Simulation summary

Compound & Space group & Case & experimental value & Theory & Remark & Result \\
\hline
As2 Se5 Sn2 & P-3m1, no. 164 & point defect S_Se (next to 3 As), substituted fraction x = 1/20 & - & DFT-HSE06 & doubtful: it includes the strain energy of another functional's geometry & substitution energy E_sub 0.17 eV \\
Ba1 Ir1 O6 Sc1 & P312, no. 149 & - & - & r²SCAN+rVV10 & - & mean atomic volume 15.4 Å³/atom \\
Au2 In1 Zr3 & P4/mmm, no. 123 & neutral point defect Vac_In, 24 atoms/cell & - & DFT-HSE06 & - & density of states within about 0.4 eV of the Fermi energy 0.815 states/eV per atom \\
Au1 Bi1 O2 & - & slab cut parallel to the (001) plane, about 12 Å thick, orientation given in the ordered crystal's axes, with arsenic in place of the outermost bismuth & - & HISS & - & IP 6.32 eV \\
CsCl-type PdCu & - & point defect Pt_Cu, 6.25% Pt-doped & - & DFT-PBEsol & - & density of states within about 0.4 eV of the Fermi energy 1.004 states/eV per atom \\
Fe6 In2 Pb3 Sn1 & Imm2, no. 44 & - & - & DFT-PBEsol & not the ground state & incompressibility 95 GPa \\
α-GeTe & R3m & Cr substituting for Ge, 3.7% Cr & undoped GeTe (R3m): optical gap = 0.8 eV (crystalline, approximate absorption edge, probably Burstein-shifted above the true gap) & Hartree-Fock & doubtful: the k-mesh, or the interpolation on it, may be too coarse & calculated widest DOS gap near the Fermi level E_F 5.261 eV; calculated electronic gap between occupied and empty levels 5.261 eV \\
Mo2O2I7Cl & P1 & - & - & vdW-DF-C09 & - & calculated energy band gap 0.00 eV \\
B2 Ta3 & P4/mbm, no. 127 & point defect In_Ta (12-fold site), substituted fraction x = 1/18 & - & DFT-PBEsol & - & substitution energy E_sub 2.40 eV \\
Ag1 Hf1 Zn1 & P4/nmm, no. 129 & neutral point defect Ag_Hf, 24 atoms/cell & - & optB88-vdW & - & density of states within about 0.4 eV of the Fermi energy 0.541 states/eV per atom \\
PtRh3Ni2Al6 & I4mm & - & - & DFT-r2SCAN & - & density of states within about 0.4 eV of the Fermi energy 0.377 states/eV per atom; G_Hill 87.99 GPa; VRH Young's modulus 230.0 GPa; mixing energy relative to Rh₂NiAl₃ and Pt₂NiAl₃ in the P4/mmm structure -1.884 meV atom⁻¹; ν (Hill average) 0.307; longitudinal acoustic velocity (polycrystalline average) 6.142 km/s \\
Hg2 Se2 Te3 Zn3 & R3m, no. 160 & - & - & PET-OMAD-S (machine-learned potential) & - & G_Hill 18.67 GPa; VRH Young's modulus 49.70 GPa; stiffness matrix element C11 78.82 GPa; stiffness matrix element C12 35.74 GPa; stiffness matrix element C13 31.07 GPa; stiffness matrix element C33 86.88 GPa \\